formula & symmetry & system & theory & result \\
\hline
ZrTaCSi & R3m, No. 160 & at 3 GPa & PBEsol & electronic density of states near the Fermi level (within about 0.2 eV) 0.614 states/eV per atom; mean Fermi speed 4.219 10⁵ m/s \\
NbMo$_2$CN$_2$ & P$\bar{6}$m2, No. 187 & - & PBEsol & electronic density of states near the Fermi level (within about 0.2 eV) 0.287 states/eV per atom; direction-averaged Drude plasma frequency 4.178 eV; in-plane Drude plasma frequency 4.331 eV; unscreened plasma frequency along c 3.853 eV; mean ρ$_0$ × λ over crystal directions 14.04 10⁻¹⁶ Ω m²; bulk resistivity × MFP, basal plane 13.10 10⁻¹⁶ Ω m² \\